Relaxed structures from a DFT study of interstitial O in La2O3 (P-3m1); at a 6-fold site of O

They can include metastable forms, forms that only their symmetry keeps from distorting, and reference structures, such as a clean host or a free molecule. Many lattices were held, and may come from another functional. Learned potentials proposed many of the starting structures, and made any amorphous part.

A supercell with the defect (28 La and 43 O atoms), relaxed in r2SCAN:
71
Lattice="9.8381 -3.408 0 1.9676 -10.224 -6.127 -1.9676 10.224 -6.127" pbc="T T T"
La 5.892 -1.168 -10.778
La 1.972 -1.158 -10.724
La -0.01 2.294 -10.745
La 7.915 -4.472 -10.642
O 5.881 1.107 -10.156
O 3.931 -2.302 -10.079
O 1.934 1.116 -10.125
O 9.897 -5.667 -9.96
O 7.877 -2.227 -10.048
O 3.879 2.26 -8.421
O 3.971 -4.562 -8.261
O 5.899 -1.179 -8.331
O 2.004 -1.115 -8.255
O 0.008 2.304 -8.3
O 7.821 2.279 -8.325
O 5.905 -7.966 -8.237
O 9.891 -7.974 -8.214
O 7.895 -4.514 -8.224
La 3.82 4.581 -7.751
La 5.861 1.066 -7.737
La 1.966 1.159 -7.655
La 7.893 -9.097 -7.615
La 2.018 -5.731 -7.598
La 5.932 -5.685 -7.611
La 9.876 -5.673 -7.589
La 3.948 -2.292 -7.634
La 7.884 -2.239 -7.602
La -0.047 4.571 -7.64
O 5.356 3.131 -6.515
O 5.88 -10.272 -6.141
O 9.834 -10.271 -6.133
O 3.897 -6.839 -6.143
O 7.872 -6.815 -6.126
O 2.007 -3.384 -6.11
O 5.909 -3.359 -6.119
O 0.026 0.05 -6.111
O 3.97 0.033 -6.122
O 7.896 -0.002 -6.125
O 1.971 3.443 -6.147
O 0.001 6.783 -6.107
O 3.913 6.819 -6.127
O 7.838 6.785 -6.131
O 6.452 3.687 -5.737
La 5.867 -7.958 -4.664
La 3.888 -4.491 -4.655
La 9.812 -7.945 -4.642
La 7.851 -4.534 -4.638
La 1.976 -1.12 -4.643
La 5.912 -1.11 -4.617
La 0.014 2.246 -4.612
La 3.931 2.251 -4.567
La 2.018 5.655 -4.613
La 7.988 2.237 -4.502
O 1.935 -5.661 -3.991
O 5.853 -5.657 -4.039
O 9.838 -5.664 -4.015
O 7.872 -2.272 -3.96
O 3.941 -2.229 -3.97
O 1.981 1.139 -3.937
O 5.941 1.165 -3.929
O 0.085 4.496 -3.897
O 3.988 4.539 -3.927
O 7.835 -4.571 -2.197
O 3.854 -4.494 -2.229
O 1.957 -1.137 -2.188
O 5.905 -1.134 -2.166
O -0.004 2.231 -2.156
La 9.845 -5.657 -1.559
La 7.864 -2.296 -1.508
La 3.924 -2.245 -1.514
La 1.961 1.121 -1.483

A supercell with the defect (28 La and 43 O atoms), relaxed in HSE06:
71
Lattice="9.8381 -3.408 0 1.9676 -10.224 -6.127 -1.9676 10.224 -6.127" pbc="T T T"
La 5.892 -1.168 -10.768
La 1.981 -1.157 -10.712
La -0.015 2.298 -10.74
La 7.922 -4.48 -10.636
O 5.877 1.11 -10.152
O 3.933 -2.305 -10.069
O 7.875 -2.235 -10.052
O 1.926 1.115 -10.123
O 9.902 -5.662 -9.957
O 3.872 2.255 -8.424
O 3.973 -4.566 -8.261
O 5.899 -1.172 -8.329
O 2.009 -1.114 -8.252
O 0.002 2.307 -8.309
O 7.815 2.283 -8.325
O 5.904 -7.97 -8.238
O 9.892 -7.968 -8.217
O 7.896 -4.518 -8.231
La 3.819 4.568 -7.756
La 5.851 1.073 -7.745
La 1.954 1.16 -7.666
La 7.897 -9.094 -7.626
La 2.018 -5.732 -7.609
La 5.936 -5.688 -7.624
La 9.88 -5.669 -7.594
La 3.951 -2.296 -7.639
La 7.881 -2.24 -7.612
La -0.05 4.572 -7.649
O 5.353 3.124 -6.487
O 1.964 3.445 -6.154
O 5.874 -10.281 -6.133
O 9.828 -10.272 -6.132
O 3.885 -6.848 -6.145
O 7.871 -6.814 -6.127
O 2.016 -3.377 -6.107
O 5.914 -3.359 -6.121
O 3.973 0.035 -6.109
O 7.903 -0.012 -6.122
O 0.023 0.057 -6.119
O 0.005 6.782 -6.104
O 3.901 6.83 -6.13
O 7.837 6.782 -6.144
O 6.451 3.69 -5.767
La 5.861 -7.962 -4.658
La 9.806 -7.942 -4.629
La 3.884 -4.491 -4.644
La 7.844 -4.536 -4.627
La 1.98 -1.121 -4.635
La 5.912 -1.109 -4.61
La 0.004 2.248 -4.605
La 3.924 2.24 -4.557
La 2.017 5.654 -4.604
La 7.986 2.249 -4.498
O 1.93 -5.657 -3.99
O 5.849 -5.663 -4.036
O 9.837 -5.66 -4.015
O 7.868 -2.277 -3.955
O 3.943 -2.232 -3.969
O 1.973 1.138 -3.936
O 5.944 1.169 -3.926
O 0.079 4.501 -3.897
O 3.989 4.535 -3.928
O 7.829 -4.576 -2.197
O 3.857 -4.5 -2.231
O 1.962 -1.137 -2.194
O 5.904 -1.13 -2.171
O -0.009 2.233 -2.16
La 9.85 -5.647 -1.57
La 7.86 -2.297 -1.517
La 3.929 -2.246 -1.523
La 1.955 1.122 -1.493

A supercell with the defect (28 La and 43 O atoms), relaxed in PBEsol:
71
Lattice="9.8381 -3.408 0 1.9676 -10.224 -6.127 -1.9676 10.224 -6.127" pbc="T T T"
La 5.891 -1.171 -10.77
La 1.977 -1.157 -10.716
La -0.014 2.294 -10.74
La 7.916 -4.474 -10.636
O 3.929 -2.303 -10.068
O 1.932 1.117 -10.117
O 5.878 1.109 -10.149
O 9.895 -5.665 -9.962
O 7.876 -2.23 -10.044
O 3.878 2.258 -8.419
O 3.971 -4.563 -8.265
O 5.897 -1.177 -8.336
O 2.002 -1.116 -8.263
O 0.006 2.303 -8.312
O 7.82 2.281 -8.329
O 5.91 -7.97 -8.248
O 9.895 -7.968 -8.221
O 7.895 -4.515 -8.231
La 3.815 4.573 -7.754
La 5.857 1.068 -7.744
La 1.958 1.158 -7.664
La 7.899 -9.096 -7.626
La 2.02 -5.737 -7.607
La 5.933 -5.69 -7.624
La 9.876 -5.67 -7.596
La 3.948 -2.293 -7.64
La 7.882 -2.236 -7.61
La -0.047 4.569 -7.647
O 5.355 3.127 -6.512
O 3.888 -6.852 -6.155
O 1.966 3.449 -6.157
O 5.873 -10.279 -6.138
O 9.833 -10.276 -6.138
O 7.871 -6.815 -6.127
O 2.014 -3.372 -6.098
O 5.908 -3.355 -6.115
O 3.975 0.032 -6.115
O 7.907 -0.018 -6.131
O 0.03 0.056 -6.114
O 0.002 6.777 -6.096
O 3.899 6.835 -6.122
O 7.83 6.785 -6.137
O 6.45 3.689 -5.741
La 5.865 -7.961 -4.657
La 9.808 -7.941 -4.629
La 3.882 -4.485 -4.646
La 7.842 -4.535 -4.627
La 1.974 -1.121 -4.633
La 5.911 -1.113 -4.611
La 0.009 2.244 -4.606
La 3.934 2.245 -4.563
La 2.014 5.656 -4.606
La 7.99 2.245 -4.499
O 1.931 -5.66 -3.987
O 5.846 -5.662 -4.032
O 9.831 -5.661 -4.005
O 7.87 -2.276 -3.953
O 3.94 -2.229 -3.96
O 1.981 1.14 -3.935
O 5.946 1.164 -3.925
O 0.081 4.496 -3.892
O 3.986 4.537 -3.924
O 7.827 -4.571 -2.2
O 3.854 -4.494 -2.234
O 1.953 -1.139 -2.191
O 5.903 -1.131 -2.173
O -0.005 2.23 -2.165
La 9.839 -5.651 -1.563
La 7.862 -2.294 -1.515
La 3.925 -2.243 -1.519
La 1.961 1.123 -1.493

A supercell with the defect (28 La and 43 O atoms), relaxed in RPBE:
71
Lattice="9.8381 -3.408 0 1.9676 -10.224 -6.127 -1.9676 10.224 -6.127" pbc="T T T"
La 5.892 -1.169 -10.781
La 1.974 -1.159 -10.726
La -0.01 2.296 -10.746
La 7.913 -4.469 -10.642
O 5.882 1.106 -10.159
O 3.931 -2.304 -10.082
O 1.932 1.115 -10.128
O 9.9 -5.664 -9.959
O 7.878 -2.226 -10.05
O 3.877 2.257 -8.422
O 3.971 -4.563 -8.261
O 5.899 -1.181 -8.33
O 2.007 -1.114 -8.251
O 0.007 2.306 -8.297
O 7.821 2.281 -8.327
O 5.904 -7.968 -8.233
O 9.892 -7.972 -8.212
O 7.895 -4.513 -8.222
La 3.821 4.58 -7.75
La 5.864 1.062 -7.738
La 1.964 1.16 -7.654
La 7.894 -9.096 -7.614
La 2.018 -5.732 -7.598
La 5.932 -5.686 -7.61
La 9.877 -5.671 -7.588
La 3.949 -2.295 -7.634
La 7.884 -2.238 -7.599
La -0.048 4.573 -7.637
O 5.349 3.121 -6.508
O 5.879 -10.276 -6.138
O 9.837 -10.271 -6.133
O 3.893 -6.84 -6.143
O 7.873 -6.815 -6.127
O 2.012 -3.384 -6.109
O 5.908 -3.359 -6.12
O 3.972 0.032 -6.115
O 7.891 0.003 -6.128
O 0.027 0.053 -6.114
O 1.971 3.443 -6.145
O 0.001 6.783 -6.108
O 3.917 6.815 -6.125
O 7.838 6.786 -6.138
O 6.46 3.696 -5.745
La 5.867 -7.96 -4.665
La 3.888 -4.491 -4.656
La 9.813 -7.945 -4.642
La 7.85 -4.534 -4.639
La 1.98 -1.12 -4.646
La 5.911 -1.109 -4.618
La 0.013 2.246 -4.615
La 3.926 2.246 -4.563
La 2.019 5.653 -4.616
La 7.988 2.237 -4.503
O 1.935 -5.66 -3.991
O 5.852 -5.659 -4.041
O 9.84 -5.662 -4.02
O 7.871 -2.272 -3.964
O 3.943 -2.23 -3.97
O 1.976 1.138 -3.938
O 5.941 1.165 -3.926
O 0.084 4.496 -3.901
O 3.988 4.537 -3.926
O 7.835 -4.572 -2.199
O 3.855 -4.495 -2.225
O 1.962 -1.136 -2.188
O 5.905 -1.135 -2.161
O -0.005 2.232 -2.157
La 9.851 -5.652 -1.563
La 7.866 -2.298 -1.508
La 3.925 -2.245 -1.511
La 1.958 1.122 -1.48
